DFT results

[ωB97X-D3(BJ)] reactant complex of the gas-phase protolysis MoH2Cp2 + CH3OH → MoH2(CH3O)Cp + CpH, singlet: H-C distance (bond that the reaction forms) = 2.64 Å, H-C Mayer bond order (bond that the reaction forms) = 0.00
[ωB97X-D3(BJ)] product complex of the gas-phase protolysis CoCp2 + HI → CoCpI + CpH, doublet: H-C distance (bond that the reaction forms) = 1.10 Å, H-C Mayer bond order (bond that the reaction forms) = 0.92
[ωB97X-D3(BJ)] exit-channel complex of the gas-phase Ir(CH2CHCH2)(CO)3 + SiH4 → Ir(SiH3)(CO)3 + CH3CHCH2 silylation, singlet: H-C distance (bond that the reaction forms) = 1.10 Å, H-C Mayer bond order (bond that the reaction forms) = 0.97
[ωB97X-D3(BJ)] reactant adduct in the vapor-phase protolysis step Zn(C2H5)2 + N2H4 → Zn(NH2NH)(C2H5) + C2H6, singlet: H-C distance (bond that the reaction forms) = 2.63 Å, H-C Mayer bond order (bond that the reaction forms) = 0.02
[ωB97X-D3(BJ)] In(CH3)3 + N2H4 → In(NH2NH)(CH3)2 + CH4 protolysis transition state in the gas phase, singlet path: H-C distance (forming bond) = 1.42 Å, H-C Mayer bond order (forming bond) = 0.51
[ωB97X-D3(BJ)] the gas-phase reaction HCl + Si(CH3)(OSiH3)3 → CH4 + SiCl(OSiH3)3, second reactant: a molecular model of a methyl; surface modeled: a low-k organosilicate: H-C distance (new bond in the first product) = 1.10 Å, H-C Mayer bond order (new bond in the first product) = 1.00, Si-Cl distance (new bond in the second product) = 2.06 Å, Si-Cl Mayer bond order (new bond in the second product) = 1.12, Hirshfeld charge on the Si at the reaction site in the second product = 0.57 e
[ωB97X-D3(BJ)] transition state of the gas-phase protolysis Pt(MeCp)(CH3)3 + HCOOH → Pt(HCOO)(CH3)3 + MeCpH, singlet path; MeCpH: 1-methylcyclopentadiene: H-C distance (forming bond) = 1.43 Å, H-C Mayer bond order (forming bond) = 0.46
[ωB97X-D3(BJ)] gas-phase silylation Mo(CH2CHCH2)Cp(CO)2 + SiH4 → Mo(CH2CHCH2)(SiH3)(CO)2 + CpH: H-C distance (new bond in the second product) = 1.11 Å, H-C Mayer bond order (new bond in the second product) = 0.92